Calculated properties

Compound	Symmetry	Theory	Result
EuPSe<sub>3</sub>	P2<sub>1</sub>/c	r2SCAN+rVV10	avg. Bader vol. (Eu) 20.8 Å3; avg. Bader vol. (P) 14.6 Å3; avg. Bader vol. (Se) 31.1 Å3
BaAgBi	P6<sub>3</sub>/mmc	r2SCAN+rVV10	avg. Bader vol. (Ba) 28.9 Å3; avg. Bader vol. (Ag) 27.6 Å3; avg. Bader vol. (Bi) 41.5 Å3
Mn3VSb2(PO4)6	R3	r2SCAN+U	avg. Bader vol. (Mn) 9.2 Å3; avg. Bader vol. (V) 6.8 Å3; avg. Bader vol. (Sb) 20.5 Å3; avg. Bader vol. (P) 2.8 Å3; avg. Bader vol. (O) 15.6 Å3
TiTa<sub>2</sub>Se<sub>6</sub>	C2/m	r2SCAN+rVV10	avg. Bader vol. (Ti) 9.6 Å3; avg. Bader vol. (Ta) 13.4 Å3; avg. Bader vol. (Se) 27.9 Å3
Pt<sub>2</sub>AuZn<sub>3</sub>	P4/mmm	r2SCAN	avg. Bader vol. (Pt) 18.4 Å3; avg. Bader vol. (Au) 19.5 Å3; avg. Bader vol. (Zn) 10.6 Å3
LaRuB2	Cmcm	r2SCAN	avg. Bader vol. (La) 21.6 Å3; avg. Bader vol. (Ru) 20.4 Å3; avg. Bader vol. (B) 7.9 Å3
Cs<sub>2</sub>WBrF<sub>6</sub>	C2/m	r2SCAN+U	avg. Bader vol. (Cs) 37.5 Å3; avg. Bader vol. (W) 9.4 Å3; avg. Bader vol. (Br) 47.3 Å3; avg. Bader vol. (F) 16.6 Å3
ordered LaPd<sub>2</sub>In<sub>0.5</sub>Al<sub>1.5</sub>	P-4m2	r2SCAN	avg. Bader vol. (La) 22.4 Å3; avg. Bader vol. (Pd) 26.9 Å3; avg. Bader vol. (In) 20.6 Å3; avg. Bader vol. (Al) 10.6 Å3
LaGdIn6	P4/mmm	r2SCAN	avg. Bader vol. (La) 23.6 Å3; avg. Bader vol. (Gd) 19.8 Å3; avg. Bader vol. (In) 27.4 Å3
CaNiH<sub>3</sub>	Pm-3m	r2SCAN	avg. Bader vol. (Ca) 12.1 Å3; avg. Bader vol. (Ni) 12.7 Å3; avg. Bader vol. (H) 6.0 Å3
Sr<sub>2</sub>Pd<sub>3</sub>CuZn<sub>4</sub>	P-4m2	r2SCAN	avg. Bader vol. (Sr) 18.7 Å3; avg. Bader vol. (Pd) 24.3 Å3; avg. Bader vol. (Cu) 18.0 Å3; avg. Bader vol. (Zn) 16.7 Å3
CuCo<sub>4</sub>InSe<sub>8</sub>	F-43m	r2SCAN	avg. Bader vol. (Cu) 16.2 Å3; avg. Bader vol. (Co) 10.5 Å3; avg. Bader vol. (In) 20.2 Å3; avg. Bader vol. (Se) 23.5 Å3